[HSE06] tetragonal Nb-V-W compound NbV4W5 (110) (space group P4/mmm), 6.5 Å film: calculated VBM–CBM gap = 0.0 eV